First-principles data

rubidium strontium magnesium iodide (Rb₂SrMgI₆) in Cmc2₁ was studied in DFT (r2SCAN), where its density equals 3.62 g/cm^3 and its cohesion energy equals 2.89 eV per atom.
palladium tin sulfide (PdSnS) in P2₁3 was studied in DFT (r2SCAN), where its density equals 7.27 g/cm^3 and its cohesion energy equals 3.98 eV per atom.
Within r2SCAN+rVV10, rubidium azide (RbN₃) in C2/m is found to have a density of 2.99 g/cm^3, a signed distance to the hull of all other phases (positive above) of 17 meV/atom and a cohesion energy of 4.03 eV per atom. Experiment gives RbN3 (tetragonal F5_2, I4/mcm) a density of 2.787 g/cm³.
Within DFT (r2SCAN), LiTc2Pd2 in R-3m is found to have a density of 9.70 g/cm^3, a cohesion energy of 4.60 eV per atom and a density of states at the Fermi energy of 0.609 per eV per atom.
cesium sodium phosphide (CsNa₂P) in Fm-3m was studied in r2SCAN+rVV10, where its density equals 3.28 g/cm^3, its signed distance to the hull of all other phases (positive above) equals 106 meV/atom and its cohesion energy equals 1.97 eV per atom.
rock-salt AgBr in Fm-3m was studied in DFT (r2SCAN), where its density equals 6.44 g/cm^3 and its signed distance to the hull of all other phases (positive above) equals -49 meV/atom. In the lab, it shows a density of 6.44 g/cm³ (cubic).
Within DFT (r2SCAN), sodium cadmium antimonide (NaCdSb) in F-43m is found to have a density of 5.30 g/cm^3, a signed distance to the hull of all other phases (positive above) of 65 meV/atom, a cohesion energy of 1.95 eV per atom and a density of states at the Fermi energy of 0.00 per eV per atom.
TaW4 in I4/m was studied in DFT (r2SCAN), where its density equals 18.73 g/cm^3, its signed distance to the hull of all other phases (positive above) equals 3 meV/atom, its cohesion energy equals 8.05 eV per atom and its density of states at the Fermi energy equals 0.35 per eV per atom.